Computed values

monoclinic TbS₂ in Cc by r2SCAN => formation enthalpy -2.01 eV/atom
tetragonal MgAu₂Sn₃ in P4̄m2 by r2SCAN => formation enthalpy -0.26 eV/atom
triclinic Cr₂O₅ in P1 by r²SCAN+U => formation enthalpy -1.61 eV/atom
tetragonal VF₂ in I4₁/amd by r²SCAN+U => formation enthalpy -2.92 eV/atom
monoclinic Mn₂O₂(SeO₄) in C2 by r²SCAN+U+rVV10 => formation enthalpy -1.42 eV/atom
2H-AuAlO₂ in P6₃/mmc by r2SCAN => formation enthalpy -2.08 eV/atom
CsNiF4 in P4/mmm by r²SCAN+U => formation enthalpy -2.33 eV/atom
tetragonal ordered In₀.₅Al₀.₅P in I4̄2d by r²SCANh => formation enthalpy -0.59 eV/atom
orthorhombic KTcAgH₉ in Amm2 by r2SCAN => formation enthalpy -0.10 eV/atom
orthorhombic ThTaN₃ in Imma by r2SCAN => formation enthalpy -1.69 eV/atom
orthorhombic MoReOs₂ in Cmcm by r2SCAN => formation enthalpy -0.01 eV/atom
Pb6Al2Ge6O21 in P321 by r²SCAN+rVV10 => formation enthalpy -1.90 eV/atom
tetragonal LiCoGaH₅ in P4/nmm by r2SCAN => formation enthalpy -0.10 eV/atom
tetragonal RbCr₂PS in I4mm by r2SCAN => formation enthalpy -0.70 eV/atom
SrSc4HfN6 in P-3m1 by r2SCAN => formation enthalpy -1.90 eV/atom
orthorhombic CsFeOS in Ima2 by r2SCAN => formation enthalpy -1.44 eV/atom